Computed values

With r²SCAN, we obtain for Pd8GeTe2 (C2/m, No. 12) a R at λ = 450 nm of 45 %, a R at λ = 550 nm of 53 %, a R at λ = 633 nm of 56 % and a R at λ = 650 nm of 57 %.
With r²SCAN, we obtain for GdLu7O12 (I2_12_12_1, No. 24) an E_hull of 5 meV/atom, a cohesive energy per atom of 7.26 eV atom⁻¹ and a ρ of 9.26 g cm⁻³.